Simulation summary

initially clean Ge(100)-p(2×2) with buckled dimers after adsorption of 12.5 S atoms per nm², A = 1.28 nm² per surface cell | r2SCAN+rVV10 (remark: a rebuilt layer, which a real surface needn't reach; this method missed its lab check on level shifts) | highest occupied level of the slab's upper half (relative to vacuum): -5.90 eV | lowest unoccupied level of the slab's upper half (relative to vacuum): -4.74 eV
non-crystalline In–Ga–Zn oxide with [In]:[Ga]:[Zn] = 1:4:1, Zn atom (bonded to 4 O and 1 H; to 4 O without the defect; 1.78 Å from the defect) at an O vacancy holding one H (charge -1; as H on metal; the missing O was bonded to 3 Ga and 1 Zn; nearest metals Ga at 1.5 Å, Ga at 1.8 Å, Zn at 2.2 Å, Ga at 2.4 Å and Zn at 3.4 Å) | r2SCAN meta-GGA (remark: such values missed their lab check; a learned potential made the glass; it may ionize in a larger cell; metals trap two of the electrons, and in HSE06 such forms are almost never as stable as charge +1) | quadrupole coupling C_Q of ⁶⁷Zn: -26.3 MHz | field-gradient asymmetry η: 0.73
monoclinic hafnium oxide, (Si_Hf–Sc_Hf) defect complex, charge -2, C1 symmetry, local vibrational mode: the highest of 2, mainly a stretch of O-Si | HSE06 at r2SCAN's lattice (remark: its lab check passed, but had no case like this) | harmonic wavenumber: 907 cm-1
rhombohedral perovskite lanthanum aluminate, Co_i center, μ_i = μ_i(pure element) for every species | r2SCAN with HSE06 band edges (remark: a lower state may be missing; not checked against measurements) | formation energy with Fermi level in mid gap: 4.19 eV | most stable charge with Fermi level in mid gap: 1 e
the gas-phase reaction Ge(iPr-amd)2 → Ge(iPr-amd) + iPr-amd, iPr-amd: N,N'-diisopropylacetamidinato | a collision-limit estimate on r2SCAN-D4//PBE0-D3(BJ) (remark: not checked against measurements) | log10 of an upper bound on the high-pressure rate constant in s⁻¹ (300 °C): -2.3 | log10 of an upper bound on the high-pressure rate constant in s⁻¹ (400 °C): 1.3
amorphous In-Ga oxide (In:Ga = 2:1), O atom (bonded to 3 In and 1 Ga; 2.82 Å from the defect) at an O vacancy holding two H (charge +2; as one H on metal and a hydroxyl; the missing O was bonded to 1 In and 2 Ga; nearest metals Ga at 1.8 Å, Ga at 2.0 Å, In at 2.6 Å, In at 3.3 Å and In at 3.3 Å) | r2SCAN meta-GGA (remark: such values missed their lab check; a learned potential made the glass; includes a lasting rearrangement of the glass) | quadrupole coupling C_Q of ¹⁷O: -1.56 MHz | field-gradient asymmetry η: 0.81
β-Si3N4 in P63/m, Mg on Si's site next to Si on N's site, on the N site with 3 Si neighbours at a mean 1.74 Å, net spin 0 μB at charge -1 and 1 μB at charge -2, in a metastable form at charge -1 | r2SCAN meta-GGA (remark: such values missed their lab check) | relaxation energy (charge -1, from the geometry of charge -2): 1.03 eV | Huang Rhys factor (charge -1, from the geometry of charge -2): 25 | effective phonon energy (charge -1, along the -1/-2 configuration coordinate): 35 meV | relaxation energy (charge -2, from the geometry of charge -1): 1.46 eV | Huang Rhys factor (charge -2, from the geometry of charge -1): 39 | effective phonon energy (charge -2, along the -1/-2 configuration coordinate): 33 meV
tetragonal Os2Al3 in I4/mmm, free-standing (101) nanofilm (thickness 3.09 nm), 51-layer slab, Al-terminated on both sides, outermost Al–Al interlayer spacing 0.59 Å before relaxation | RPBE on rescaled r2SCAN geometries (remark: not checked against measurements) | excess energy over the bulk crystal (0 K, surplus atoms referred to Al metal): 0.088 eV/atom | excess energy per nominal surface area (0 K, surplus atoms referred to Al metal): 1.57 J/m²
clean GaAs(110) with adsorbed F2, coverage 0.74 per nm², reacted: split into F (on As) and F (on Ga), 1 F-F bond opened | ωB97M-V//r2SCAN+rVV10 (remark: the same calculation in r2SCAN+rVV10 missed its lab check) | reactive adsorption energy from the gas (negative if exothermic): -6.21 eV
cubic niobium nitride in Fm-3m, uniaxial deformation normal to the (111) planes, Poisson effect suppressed | r2SCAN meta-GGA (remark: in r2SCAN the structure is unstable, or nearly so, even before it's strained) | distance between the Nb-N neighbours that the load stretches most (at 15% tensile strain): 2.321 Å | distance between the Nb-N neighbours that the load stretches most (at 18% tensile strain): 2.345 Å | distance between the Nb-N neighbours that the load stretches most (at 21% tensile strain): 2.370 Å | distance between the Nb-N neighbours that the load stretches most (at 24% tensile strain): 2.395 Å | distance between the Nb-N neighbours that the load stretches most (at 27% tensile strain): 2.420 Å | distance between the Nb-N neighbours that the load stretches most (at 30% tensile strain): 2.446 Å
(Al, N)-codoped rock-salt MgO (1 Al replacing Mg, 1 N replacing O, 16 formula units), stress-free I4mm cell, most stable atomic arrangement found | DFT (PBEsol) (remark: not checked against measurements) | lowest zone-center optical phonon (32-atom cell, no LO-TO splitting): 215 cm-1 | highest zone-center optical phonon (32-atom cell, no LO-TO splitting): 686 cm-1
α-Al2O3(0001) surface without adsorbates, band of the Hf-Cl stretch of Cl bonded to Hf (mixed with the motion of the slab's own bonds; 2 modes per cell) at the reacting site before the step HfCl3* → HfCl2* + Cl* (earlier: HfCl4 dissociates at its bond to Cl), A_cell = 1.4 nm² | r2SCAN+rVV10 (remark: such values missed their lab check in r2SCAN+rVV10; other bonds also changed, which the equation doesn't show; less sure, as it couples to atoms that were held) | harmonic wavenumber of the band's lowest mode: 379 cm-1 | harmonic wavenumber of the band's highest mode: 392 cm-1 | harmonic wavenumber (as seen by a field normal to the surface): 389 cm-1 | harmonic wavenumber (as seen by a field parallel to the surface): 382 cm-1
reaction Sc(MeCp)3* → Sc(cyclo[C(CH2)CHCHCHCH])(MeCp)2* + H* on Al/Sc-terminated Al3Sc(111) precovered with 3.4 C2H5 per nm², lateral cell area: 2.03 nm² | harmonic transition-state theory on rev-vdW-DF2 (remark: this method missed its lab check on clean surfaces' barriers; the surface itself rearranges; the layer rearranges into a higher form than its reference, and a lower one may exist; may be too fast, as any rise to the separated fragments isn't counted) | log10 of the forward rate constant in s⁻¹ (200 °C): 2.9 | log10 of the forward rate constant in s⁻¹ (300 °C): 4.5 | log10 of the forward rate constant in s⁻¹ (400 °C): 5.7
baddeleyite (zirconia), (Cl_O–Al_Zr) defect complex, charge -1, spin 1/2, on the O site with 3 Zr at a mean 2.09 Å, about C1 symmetry, nucleus: Zr with 7 O at 2.03 to 2.33 Å, 3.96 Å from the atom with the most spin | r2SCAN on HSE06 geometries | net spin on the atom (in its Voronoi cell): 0.029 electrons
the aqueous cleavage of the W-O bond of WO2(OH)-OWO2OH (a cluster model of WO3) by HF, 3 further explicit waters, etchant at 1 mol/L, a path on which the metal first binds the new group | DLPNO-CCSD(T)/CBS//B3LYP-D4 plus ωB97M-V/SMD solvation (remark: this method missed its lab check; includes the metal's uptake of water; the metal may hold too few waters; forms with a further bridge, which can be much lower, were left out) | Gibbs energy of the product complex relative to the separated reactants (25 °C): -24.2 kJ/mol
amorphous Ga-Zn-O with Ga:Zn = 1:1, O atom (neighbours Ga at 1.84 Å (which has 4 O), Zn at 1.87 Å (3 O), Zn at 1.91 Å (4 O); 3.13 Å from the defect) at an O vacancy holding one H (charge +1; as H on metal; the missing O was bonded to 1 Ga and 2 Zn; nearest metals Ga at 1.7 Å, Zn at 2.0 Å, Zn at 2.2 Å, Zn at 2.9 Å and Zn at 3.8 Å) | LAK ΔSCF on r2SCAN geometries (remark: not checked against measurements; a learned potential made the glass; without the cell's charged background, about 0.2 eV higher per unit of positive charge) | core-level O 1s binding-energy shift (relative to its element's mean in the defect-free film): -0.55 eV